{"compound": "gas-phase reaction SeHF → SeH + F", "method": "PBE0-D3(BJ)", "Se-F distance to the leaving ligand in the reactant [Å]": 1.753, "total Wiberg-Mayer bond order to the leaving ligand": 0.76, "relaxed force constant of the bond that breaks [N/m]": 416, "Bader charge on the leaving ligand in the reactant [e]": -0.61, "electronic dissociation energy to unrelaxed fragments [kJ/mol]": 332}